Calculated properties

At the r2SCAN+rVV10 level, amorphous Na2O–K2O–BaO–Al2O3–SiO2–P2O5 (9.2 mol% Na2O, 10.9 mol% K2O, 12.3 mol% BaO, 8.1 mol% Al2O3, 2.4 mol% SiO2, 57.2 mol% P2O5) (remark: a learned potential made the glass; this method failed its lab check; its conductivities tend to be low) shows a thermal conductivity at 300 K from Allen-Feldman theory of 0.458 W/(m·K) and a thermal diffusivity at 300 K of 0.246 mm²/s. According to r2SCAN+rVV10, amorphous Sn0.71Zr0.29O2 (remark: a learned potential made the glass; this method failed its lab check; its conductivities tend to be low) has a thermal conductivity at 300 K from Allen-Feldman theory of 0.882 W/(m·K) and a thermal diffusivity at 300 K of 0.361 mm²/s. According to r2SCAN+rVV10, amorphous Zr0.92Hf0.08Ox (remark: a learned potential made the glass; this method failed its lab check; its conductivities tend to be low) has a thermal conductivity at 300 K from Allen-Feldman theory of 1.04 W/(m·K) and a thermal diffusivity at 300 K of 0.411 mm²/s. At the r2SCAN+rVV10 level, amorphous Ti0.51Bi0.4Nb0.09O1.845 (remark: a learned potential made the glass; this method failed its lab check; its conductivities tend to be low) shows a thermal conductivity at 300 K from Allen-Feldman theory of 0.786 W/(m·K) and a thermal diffusivity at 300 K of 0.330 mm²/s.